Simulation summary

| Crystal | Symmetry | Case | Theory | Result |
|---|---|---|---|---|
| Ni | Fm-3m | solute Cd on the (111) surface, unreconstructed, with the A step (close-packed, with a square microfacet), on the vicinal (557) surface with terraces 12.0 Å wide, one Cd per 7.3 Å of step, with Cd in place of a top-layer Ni atom in the terrace's middle | DFT (PBEsol) | height relative to the unrelaxed terrace 0.68 Å; minimum Cd-Ni distance 2.59 Å |
| Mo | Im-3m | solute Ag on the (110) surface, unreconstructed, with the step along [1-11], on the vicinal (5 4 -1) surface with terraces 11.5 Å wide, one Ag per 8.1 Å of step, with Ag in place of a top-layer Mo atom in the terrace's middle | DFT (PBEsol) | height relative to the unrelaxed terrace 0.25 Å; minimum Ag-Mo distance 2.82 Å |
| Cu | Fm-3m | atomic Cl adsorbate on the (111)-oriented surface, unreconstructed, with the B step (close-packed, with a triangular microfacet), on the vicinal (332) surface with terraces 11.7 Å wide, one Cl per 7.6 Å of step, with Cl in the terrace's middle, bonded to 1 Cu of the terrace | DFT (PBEsol) | height relative to the unrelaxed terrace 2.14 Å; minimum Cl-Cu distance 2.16 Å |
| Pt | Fm-3m | silver impurity atom on the (111) facet, unreconstructed, with the B step (close-packed, with a triangular microfacet), on the vicinal (332) surface with terraces 12.8 Å wide, one Ag per 8.3 Å of step, with Ag as an adatom on the terrace, in an hcp hollow | DFT (PBEsol) | height relative to the unrelaxed terrace 2.16 Å; minimum Ag-Pt distance 2.69 Å |
| Ru | P63/mmc | atomic F adsorbate on the (0001)-oriented surface, unreconstructed, with the A step (close-packed, with a square microfacet), on the vicinal (01-19) surface with terraces 10.5 Å wide on average, between A and B steps in turn, one F per 8.1 Å of step, with F in the terrace's middle, bonded to 1 Ru of the terrace | DFT (PBEsol) | height relative to the unrelaxed terrace 1.89 Å; minimum F-Ru distance 1.93 Å |
| Ag | Fm-3m | adsorbed atomic Cl on the (111) surface, unreconstructed, with the A step (close-packed, with a square microfacet), on the vicinal (557) surface with terraces 14.1 Å wide, one Cl per 8.6 Å of step, with Cl in the terrace's middle, bonded to 2 Ag of the terrace | DFT (PBEsol) | height relative to the unrelaxed terrace 2.02 Å; minimum Cl-Ag distance 2.52 Å |